DFT results

tetragonal Hf2VC3 (I4/mmm, No. 139), P_C (next to 2 Hf and 4 V), substituted fraction x = 1/15; GGA-PBEsol; density of electronic states g(E) within roughly 0.4 eV on either side of the Fermi level: 0.338 states/eV per atom
tetragonal ScHfZn2 (P4/mmm, No. 123), V_Sc (q = 0), 32-atom simulation cell; GGA-PBEsol; density of electronic states g(E) within roughly 0.4 eV on either side of the Fermi level: 0.809 states/eV per atom
trigonal Ta4Al2CN (P-3m1, No. 164), P_N, substituted fraction x = 1/4; GGA-PBEsol; density of electronic states g(E) within roughly 0.4 eV on either side of the Fermi level: 0.336 states/eV per atom
trigonal TaWMo2C4 (P3m1, No. 156), P_C (next to 3 Ta and 3 W), substituted fraction x = 1/16; HSE; density of electronic states g(E) within roughly 0.4 eV on either side of the Fermi level: 0.242 states/eV per atom
tetragonal Ba3Rh4Sn4 (I-42m, No. 121), Ga_Sn, substituted fraction x = 1/12; HSE; density of electronic states g(E) within roughly 0.4 eV on either side of the Fermi level: 0.468 states/eV per atom
tetragonal RbCuF3 (rubidium copper trifluoride) (P4/mbm, No. 127), Rb_i (q = 0), 30-atom simulation cell; HSE; density of electronic states g(E) within roughly 0.4 eV on either side of the Fermi level: 0.204 states/eV per atom
Ni6In2N (Fm-3m), Sn substituting for In, 1 in 8; HSE; density of electronic states g(E) within roughly 0.4 eV on either side of the Fermi level: 0.318 states/eV per atom
full-Heusler MnFe2Si, Co_Fe, substituted fraction x = 1/16; GGA-PBEsol; density of electronic states g(E) within roughly 0.4 eV on either side of the Fermi level: 0.796 states/eV per atom; spin polarisation near the Fermi level: 83.82 %; total magnetization of the cell: 25 μ_B; largest single-site spin moment (m_max): 2.477 μ_B
HfZr5P2As2 (Cm); HSE; density of electronic states g(E) within roughly 0.4 eV on either side of the Fermi level: 0.392 states/eV per atom; alloy formation enthalpy from the Cmcm parent compounds Hf3PAs and Zr3PAs: 2.331 meV per atom
Mg2TiRh4In (P4/mmm), neutral Rh vacancy, 32-atom cell; r2SCAN+D3(BJ); density of electronic states g(E) within roughly 0.4 eV on either side of the Fermi level: 0.280 states/eV per atom
Mo3RuCo2Si3 (P3m1), Ni substituting for Si (next to 3 Co, 3 Mo, 1 Ru and 3 Si), 1 in 12; GGA-PBEsol; density of electronic states g(E) within roughly 0.4 eV on either side of the Fermi level: 0.701 states/eV per atom
Sc5As4Se (I4/m), neutral Sc vacancy (next to 4 As and 2 Se), 30-atom cell; GGA-PBEsol; density of electronic states g(E) within roughly 0.4 eV on either side of the Fermi level: 0.202 states/eV per atom